First-principles data

Calculations on ScNi$_2$Sb (10-10) in P6$_3$/mmc, No. 194 (10.9 Å thick film) with DFT-HSE06 (remark: doubtful: it includes the strain energy of another functional's geometry) yield a specific surface energy of 1.8 J/m^2. Calculations on pyroxene-type BiGaO$_3$ (001) (9.9 Å thick film) with vdW-DF (remark: doubtful: it includes the strain energy of another functional's geometry) yield a specific surface energy of 1.3 J/m^2. With DFT-r2SCAN, we obtain for Y$_3$PdAg$_2$ (11-20) in P-3m1, No. 164 (7.5 Å thick film) a specific surface energy of 1.1 J/m^2. Calculations on ordered Ga$_{0.5}$Al$_{0.5}$As$_{0.5}$Sb$_{0.5}$ (010) in Pmc2$_1$, No. 26 (14.4 Å thick film) with WC (remark: doubtful: it includes the strain energy of another functional's geometry) yield a specific surface energy of 0.5 J/m^2.